β-GaSe (P6_3/mmc)
functional: PBE+D3(BJ)
shear modulus (Hill average): 19.26 GPa
Young's modulus (Hill average): 47.91 GPa
energy relative to the P-6m2 structure: 0.70 meV/atom

CaPbAl4Te8 (P422)
functional: PET-MAD-S 1.6 (machine-learned potential)
shear modulus (Hill average): 13.51 GPa
Young's modulus (Hill average): 34.98 GPa
elastic constant C11: 36.32 GPa
elastic constant C12: 25.56 GPa
elastic constant C13: 15.87 GPa
elastic constant C33: 73.26 GPa

NaSnIBr2 (P4/mmm)
functional: PET-MAD-S 1.6 (machine-learned potential)
shear modulus (Hill average): 6.56 GPa
Young's modulus (Hill average): 17.69 GPa
elastic constant C11: 47.09 GPa
elastic constant C12: 7.42 GPa
elastic constant C13: 5.42 GPa
elastic constant C33: 44.04 GPa

GaAl4P5 (R3m)
functional: PET-OMat-S+D3(BJ) (machine-learned potential)
shear modulus (Hill average): 48.27 GPa
Young's modulus (Hill average): 122.2 GPa
elastic constant C11: 160.5 GPa
elastic constant C12: 55.21 GPa
elastic constant C13: 44.62 GPa
elastic constant C33: 170.4 GPa

Cd6S3SeTe2 (P3m1)
functional: Stillinger-Weber (force field)
shear modulus (Hill average): 28.45 GPa
Young's modulus (Hill average): 72.04 GPa
elastic constant C11: 87.64 GPa
elastic constant C12: 32.16 GPa
elastic constant C13: 30.66 GPa
elastic constant C33: 99.92 GPa

NbN (I4_1md)
functional: MACE-MPA-0+D3(BJ) (machine-learned potential)
shear modulus (Hill average): 179.2 GPa
Young's modulus (Hill average): 467.6 GPa
elastic constant C11: 702.4 GPa
elastic constant C12: 265.5 GPa
elastic constant C13: 253.3 GPa
elastic constant C33: 644.3 GPa
lab value: NbN (phase not stated): shear modulus = 156 GPa (isotropic average); NbN (ε, hexagonal, P63/mmc): Young's modulus = 483.4 GPa

CuZn3O4 (P3m1)
functional: MACE-MPA-0 (machine-learned potential)
shear modulus (Hill average): 31.04 GPa
Young's modulus (Hill average): 86.18 GPa
elastic constant C11: 178.2 GPa
elastic constant C12: 116.6 GPa
elastic constant C13: 95.66 GPa
elastic constant C33: 183.5 GPa

CaMg4Sc (P-6m2)
functional: MACE-MPA-0 (machine-learned potential)
shear modulus (Hill average): 19.74 GPa
Young's modulus (Hill average): 50.06 GPa
elastic constant C11: 68.06 GPa
elastic constant C12: 21.66 GPa
elastic constant C13: 20.20 GPa
elastic constant C33: 63.40 GPa